Computed values

DFT (PBEsol) gives BaRuO3 (P21/m) a ΔE$_{f}$ of -1.8 eV per atom. DFT (r2SCAN) predicts that tetragonal intermetallic Zr$_{8}$Ru$_{3}$Pd (No. 123) has a ΔE$_{f}$ of -0.5 eV per atom. DFT (PBEsol) gives tetragonal CdMnGe (cadmium manganese germanide) (No. 129) a ΔE$_{f}$ of 0.0 eV per atom. MACE-MPA-0 (machine-learned potential) gives W3TaS2Se4Te2 (P3m1) (P3m1 order with 8% unlike pairs) (remark: doubtful: it includes the strain energy of another functional's geometry) a ΔE$_{f}$ of -0.5 eV per atom. DFT (PBEsol) predicts that orthorhombic intermetallic Pt$_{5}$Cu$_{2}$Al$_{7}$ (No. 65) has a ΔE$_{f}$ of -0.8 eV per atom. hybrid DFT (HSE06) predicts that monoclinic MgBeHg$_{4}$S$_{6}$ (magnesium beryllium mercury sulfide) (No. 8) has a ΔE$_{f}$ of -0.6 eV per atom. DFT (PBEsol) gives tetragonal intermetallic La$_{2}$W (No. 139) a ΔE$_{f}$ of 0.6 eV per atom. hybrid DFT (HSE06) gives rhombohedral ScAuTe$_{2}$ (scandium gold telluride) (No. 166) a ΔE$_{f}$ of -0.7 eV per atom. TPSS predicts that tetragonal intermetallic Sc$_{2}$PtAl$_{4}$Pb$_{2}$ (No. 139) (remark: doubtful: it includes the strain energy of another functional's geometry) has a ΔE$_{f}$ of -0.4 eV per atom. MS2 predicts that La2ScAlO6 (P-6m2) has a ΔE$_{f}$ of -3.1 eV per atom. DFT (PBEsol) gives tetragonal BeCdSeTe (No. 115) a ΔE$_{f}$ of -0.4 eV per atom. hybrid DFT (HSE06) gives trigonal MgBeHg$_{2}$Te$_{4}$ (magnesium beryllium mercury telluride) (No. 156) a ΔE$_{f}$ of -0.4 eV per atom.